crystal  case  method  remark  result
Mo(110), with half a layer of O in threefold hollows (2×1)  Cl atom (in BCl2; bonded to B) of reacted BCl3 (split into BCl2 (on Mo and O) and Cl (on Mo)), coverage 0.89 per nm²  PBEsol ΔSCF on r²SCAN+rVV10 geometries  its lab check passed, but had no case like this; other products may be lower  Cl 2p3/2 binding energy (referenced to the Fermi level, calibrated to one measured line) 200.25 eV
(0001)-oriented α-Al2O3 with its surface hydroxylated to 15.3 bridging OH per nm²  Cl atom (in Cl5Si2; bonded to Si; accepting an H bond from O; Cl-Si 2.10 Å; one of 2 alike) of the adsorbed product of the step O-H* + Si2Cl6 → O-Si(SiCl3)Cl2* + HCl (SiCl3 = trichlorosilyl), areal coverage of 0.73 per square nanometer  r²SCAN ΔSCF on r²SCAN+rVV10 geometries  its lab check passed, but had no case like this; the product may have lower forms  chlorine 2p3/2 ionisation energy referred to the adsorbate-free surface's vacuum level after calibration against a single measured line 203.34 eV
pristine (0001) facet of β-phase Si3N4  Cl atom (bonded to Al) of intact adsorbed AlCl3, areal coverage of 0.67 per square nanometer  PBEsol ΔSCF on r²SCAN+rVV10 geometries  its lab check passed, but had no case like this; the surface is metastable, as it has a lower form; at best metastable, as a reacted form is lower  chlorine 2p3/2 ionisation energy referred to the adsorbate-free surface's vacuum level after calibration against a single measured line 205.45 eV
α-cristobalite SiO2(101) surface with 4.9 single silanol groups per nm²  Cl atom (in CH3Cl3MoO; bonded to Mo; accepting an H bond from O; one of 3 alike) of the adsorbed product of the step O-MoCl4* + MeOH → O-MoCl3(OMe)* + HCl (earlier: MoCl5 binds at O-H and loses Cl as HCl), areal coverage of 0.61 per square nanometer  r²SCAN ΔSCF on r²SCAN+rVV10 geometries  its lab check passed, but had no case like this; the product may have lower forms  chlorine 2p3/2 ionisation energy referred to the adsorbate-free surface's vacuum level after calibration against a single measured line 204.48 eV
pristine surface of amorphous InGaZnO4  Cl atom (bonded to Ga) of intact adsorbed GaCl3, areal coverage of 0.86 per square nanometer  HSE06 ΔSCF on r²SCAN+rVV10 geometries  its lab check passed, but had no case like this; one small patch, and a learned potential made the glass; partly dissociated, with a bond stretched by over 18%  chlorine 2p3/2 ionisation energy referred to the adsorbate-free surface's vacuum level after calibration against a single measured line 204.32 eV
Si(100)-(2×1), with one H on each dimer atom  Cl atom (in Cl2HSi; bonded to Si; one of 2 alike) of the adsorbed product of the step Si-H* + SiHCl3 → Si-SiHCl2* + HCl, coverage 0.85 per nm²  r²SCAN ΔSCF on r²SCAN+rVV10 geometries  its lab check passed, but had no case like this; the product may have lower forms  chlorine 2p3/2 ionisation energy referred to the adsorbate-free surface's vacuum level after calibration against a single measured line 204.45 eV
Ru(0001) slab with an ordered (2×2) overlayer of O adatoms in threefold hcp positions (¼ monolayer)  Cl atom (bonded to Ta, and to Ru of the surface; one of 2 alike) of intact adsorbed TaCl5, areal coverage of 0.99 per square nanometer  RPBE ΔSCF on r²SCAN+rVV10 geometries  its lab check passed, but had no case like this  Cl 2p3/2 binding energy (referenced to the Fermi level, calibrated to one measured line) 198.82 eV
bare RuAl(110)  Cl atom (bonded to Al and 2 Ru of the surface; one of 2 alike) of reacted InCl3 (split into ClIn (on Ru) and 2 × Cl (on Al and Ru)), coverage 1.00 per nm²  r²SCAN ΔSCF on r²SCAN+rVV10 geometries  its lab check passed, but had no case like this; other products may be lower  Cl 2p3/2 binding energy (referenced to the Fermi level, calibrated to one measured line) 198.81 eV
Ge(100)-(2×1):Cl with Cl–Ge–Ge–Cl dimers  surface Cl atom (bonded to Ge; level with the surface's top heavy atom; one of 8 alike)  r²SCAN ΔSCF on r²SCAN+rVV10 geometries  -  Cl 2p3/2 photoelectron peak position on a vacuum-referenced binding-energy scale calibrated with one experimental line 204.36 eV
bare Rh(111)  Cl atom (in Cl3Si; bonded to Si, and to Rh of the surface; one of 2 alike) of reacted SiCl4 (split into Cl3Si (on Rh) and Cl (on Rh)), coverage 1.01 per nm²  r²SCAN ΔSCF on r²SCAN+rVV10 geometries  its lab check passed, but had no case like this; other products may be lower  Cl 2p3/2 binding energy (referenced to the Fermi level, calibrated to one measured line) 199.09 eV
bare Al(111)  Cl atom (bonded to Al, and to Al of the surface) of intact adsorbed AlMe2Cl, coverage 0.91 per nm²  r²SCAN ΔSCF on r²SCAN+rVV10 geometries  its lab check passed, but had no case like this  Cl 2p3/2 binding energy (referenced to the Fermi level, calibrated to one measured line) 199.25 eV
chlorinated monoclinic HfO2(-111), with 2.3 terminal Cl and 6.9 bridging Cl per nm²  surface Cl atom (bonded to Hf; level with the surface's top heavy atom; one of 3 alike)  HSE06 ΔSCF on r²SCAN+rVV10 geometries  its lab check passed, but had no case like this  Cl 2p3/2 photoelectron peak position on a vacuum-referenced binding-energy scale calibrated with one experimental line 203.90 eV
bare, unpassivated (110) InP  Cl atom (bonded to Hf, and to In of the surface; one of 2 alike) of intact adsorbed HfCl4, areal coverage of 0.68 per square nanometer  HSE06 ΔSCF on r²SCAN+rVV10 geometries  its lab check passed, but had no case like this  chlorine 2p3/2 ionisation energy referred to the adsorbate-free surface's vacuum level after calibration against a single measured line 203.84 eV
Si-terminated bare CoSi2(111) surface (outermost trilayer Si-Co-Si)  Cl atom (bonded to Si and Co of the surface) of reacted MoCl5 (split into Cl3Mo (on Co and Si), Cl (on Co and Si) and Cl (on Si)), areal coverage of 0.91 per square nanometer  PBEsol ΔSCF on r²SCAN+rVV10 geometries  its lab check passed, but had no case like this; other products may be lower  Cl 2p3/2 binding energy (referenced to the Fermi level, calibrated to one measured line) 198.83 eV
clean Ir(111)  Cl atom (bonded to Hf, and to Ir of the surface; one of 3 alike) of intact adsorbed HfCl4, areal coverage of 0.98 per square nanometer  r²SCAN ΔSCF on r²SCAN+rVV10 geometries  its lab check passed, but had no case like this  Cl 2p3/2 binding energy (referenced to the Fermi level, calibrated to one measured line) 198.34 eV
clean Cu(111)  Cl atom (bonded to Hf) of intact adsorbed HfCl4, areal coverage of 1.14 per square nanometer  RPBE ΔSCF on r²SCAN+rVV10 geometries  its lab check passed, but had no case like this  Cl 2p3/2 binding energy (referenced to the Fermi level, calibrated to one measured line) 198.51 eV
surface-hydroxylated m-ZrO2(-111) (4.5 OH_br/nm²)  Cl atom (in Cl2HHfO; bonded to Hf) of the adsorbed product of the step O-HfCl3* + H2O → O-HfCl2(OH)* + HCl (earlier: HfCl4 binds at O-H and loses Cl as HCl), areal coverage of 0.75 per square nanometer  HSE06 ΔSCF on r²SCAN+rVV10 geometries  its lab check passed, but had no case like this; the product may have lower forms  chlorine 2p3/2 ionisation energy referred to the adsorbate-free surface's vacuum level after calibration against a single measured line 203.12 eV
bare C54-TiSi2(001)  Cl atom (bonded to Zr, and to Ti of the surface; Cl-Zr 2.77 Å, Cl-surface Ti 2.64 Å; one of 2 alike) of intact adsorbed ZrCl4, coverage 0.64 per nm²  r²SCAN ΔSCF on r²SCAN+rVV10 geometries  its lab check passed, but had no case like this; the thin slab distorts; the surface is metastable, as it has a lower form; partly dissociated, with a bond stretched by over 18%  Cl 2p3/2 binding energy (referenced to the Fermi level, calibrated to one measured line) 198.65 eV
bare W(110)  Cl atom (in ClMo; bonded to Mo, and to 2 W of the surface) of the adsorbed product of the step MoCl3* → MoCl2* + Cl* (earlier: MoCl5 dissociates at its bond to Cl, then the fragment gives Cl to the face), coverage 0.88 per nm²  r²SCAN ΔSCF on r²SCAN+rVV10 geometries  its lab check passed, but had no case like this; one Cl had left the Mo atom beforehand, which the equation doesn't show; the product may have lower forms  Cl 2p3/2 binding energy (referenced to the Fermi level, calibrated to one measured line) 198.82 eV
Si0.5Ge0.5(100)-(2×1):H with one H per dimer atom  Cl atom (in Cl2HMoO; bonded to Mo; one of 2 alike) of reacted MoO2Cl2 (split into Cl2HMoO (with H from the slab, on Ge) and O (on Si)), areal coverage of 0.82 per square nanometer  PBEsol ΔSCF on r²SCAN+rVV10 geometries  its lab check passed, but had no case like this; one random arrangement of the alloy; other products may be lower; less sure, as electrons probably drifted into a level that the hole pulls down  chlorine 2p3/2 ionisation energy referred to the adsorbate-free surface's vacuum level after calibration against a single measured line 203.84 eV